Simulation summary

r²SCAN + SOC predicts that free carriers (electrons) in tetragonal In₂SnSe (I4̄2d) (remark: The undoped crystal's own electrons and holes change the coefficient by 10 μV/K or more up to 10¹⁸ per cm³ at 300 K, up to 10¹⁸ at 600 K and up to 10¹⁹ at 900 K, and the second set's often at heavier doping and lower temperature too. Those values hang on the gap, and on giving electrons and holes the same relaxation time. r2SCAN can close a real gap) has a S (300 K, doping 1e+18 cm⁻³) of -66 μV/K and a S (300 K, doping 1e+19 cm⁻³) of -36 μV/K.
r2SCAN gives tetragonal Mg₂TiRh₅B₂ (P4/mbm) a Drude plasma energy of 3.6 eV, a r.m.s. band velocity at the Fermi level of 0.55 ×10⁶ m/s, a density of states at the Fermi level for both spins of 0.21 per eV per atom, an electron–phonon coupling constant λ of 0.17, a transport electron-phonon coupling constant of 0.16 and a phonon energy at which the cumulative transport electron-phonon coupling reaches half its total of 20 meV.
r2SCAN gives rhombohedral MgZn₂WO₆ (R3) a max. phonon frequency of 847 1/cm, a frequency of the highest longitudinal optical (LO) mode at the Γ point of 847 1/cm, an average phonon frequency of 356 1/cm, a Θ_D from the first moment of the phonon DOS of 683 K, a maximum phonon gap of 43 1/cm and an energy of zero-point lattice vibrations of 66.3 meV per atom.
r²SCAN+U predicts that YMnGaO5 (Pbam) (at 600 K) has a lattice thermal conductivity κ_L of 5.5 W/m·K, an isotope-pure lattice thermal conductivity (LTC) of 5.5 W/m·K, a lattice thermal conductivity at a grain size of 100 nm of 4.1 W/m·K, a lattice thermal diffusivity α_L of 1.6 mm²/s, a C_V of 3.48 MJ/(m³ K) and a heat-capacity-weighted phonon–phonon linewidth in per cent of frequency of 3.1.
r2SCAN gives orthorhombic Ta₂O₅ (Pmmn) (300 K) a frequency at 50% cumulative lattice thermal conductivity of 90 1/cm and a frequency at 90% cumulative lattice thermal conductivity of 282 1/cm.
r²SCAN+U gives CrMoO3 (R-3) (at 600 K) a median phonon mean free path for heat conduction of 53 nm, a median v_g of heat-carrying phonons of 3.8 km/s and a median heat-carrier lifetime of 12 ps.
r2SCAN predicts that monoclinic CoSi₃P₃ (P2₁) has a F_vib including zero-point energy at 50 K of 61 meV per atom, a F_vib including zero-point energy at 100 K of 60 meV per atom, a F_vib including zero-point energy at 200 K of 53 meV per atom, a F_vib including zero-point energy at 298 K of 38 meV per atom, a F_vib including zero-point energy at 600 K of -45 meV per atom and a F_vib including zero-point energy at 1000 K of -212 meV per atom.
r2SCAN gives rhombohedral CaIn₂TiO₆ (R3) a position of the strongest infrared absorption band of 415 1/cm, an absolute infrared intensity of the most intense band of 2971 km/mol, a combined IR intensity of all vibrational modes of 9949 km/mol and a highest LO frequency of the IR-active modes of 675 1/cm.
r²SCAN and r²SCAN+rVV10 gives triclinic ZnInAlTe₂Se₂ (P1) a largest linear electro-optic coefficient of 6.01 pm/V, a (n³r)_max of 117 pm/V and a maximum n³r/ε with ε along the applied field of 11.2 pm/V.
r2SCAN gives orthorhombic LiInSe₂ (Pna2₁) (remark: signs depend on the cell's orientation) a second harmonic generation (SHG) coefficient d33 of 21.2 pm/V, a second harmonic generation (SHG) coefficient d31 of -8.67 pm/V and a second harmonic generation (SHG) coefficient d32 of -8.34 pm/V.
r2SCAN predicts that hexagonal La₃NiAlS₇ (P6₃) has a max. phonon frequency of 490 1/cm, a frequency of the highest longitudinal optical (LO) mode at the Γ point of 488 1/cm, an average phonon frequency of 200 1/cm, a Θ_D from the first moment of the phonon DOS of 383 K, a maximum phonon gap of 68 1/cm and an energy of zero-point lattice vibrations of 37.2 meV per atom.
r²SCAN+rVV10 and r²SCAN gives ZnGaAlTe2Se2 (P1) (remark: signs depend on the cell's orientation) a piezoelectric strain constant d21 of -0.1 pC/N, a piezoelectric strain constant d22 of 0.2 pC/N, a piezoelectric strain constant d23 of 0.2 pC/N, a piezoelectric strain constant d24 of -0.6 pC/N, a piezoelectric strain constant d25 of -1.7 pC/N and a piezoelectric strain constant d26 of 0.6 pC/N.